According to PBE, the (11-20) facet of trigonal C1 Ge4 Sn1 (P3m1) (5.9 Å slab) (remark: doubtful) has a near-Fermi-level density of states (DOS, window half-width ≈ 0.2 eV) of 0.252 states/eV per atom.
According to LDA, the (100) surface of In4GaAs2Bi3 (I-4m2) (9.2 Å film) (remark: doubtful) has a near-Fermi-level density of states (DOS, window half-width ≈ 0.2 eV) of 0.075 states/eV per atom.
According to PBEsol, trigonal N2 Nb1 Ti1 (P-3m1) has a near-Fermi-level density of states (DOS, window half-width ≈ 0.2 eV) of 0.689 states/eV per atom and a mean Fermi velocity ⟨vF⟩ of 3.030 10⁵ m/s.
According to PBEsol, the (110) facet of orthorhombic Nb1 Si4 Ti1 (F222) (4.1 Å slab) (remark: doubtful) has a near-Fermi-level density of states (DOS, window half-width ≈ 0.2 eV) of 0.741 states/eV per atom.
At the r²SCAN level, orthorhombic O1 Ti2 Zr1 (Cmmm) shows a near-Fermi-level density of states (DOS, window half-width ≈ 0.2 eV) of 0.574 states/eV per atom and a mean Fermi velocity ⟨vF⟩ of 3.130 10⁵ m/s.
According to PBEsol, the (111) surface of L12 Pt3Zn (Pm-3m) (6.7 Å film) has a near-Fermi-level density of states (DOS, window half-width ≈ 0.2 eV) of 0.991 states/eV per atom.
At the revPBE level, the (101) facet of CuAl2-type AgIn2 (8.7 Å slab) (remark: doubtful) shows a near-Fermi-level density of states (DOS, window half-width ≈ 0.2 eV) of 0.327 states/eV per atom.
According to PBE, a (010)-oriented slab of Ta1 W1 (parent-cubic {110} orientation, thickness of about 12 Å, with replacement of the outermost tantalum by niobium) has a near-Fermi-level density of states (DOS, window half-width ≈ 0.2 eV) of 0.808 states/eV per atom.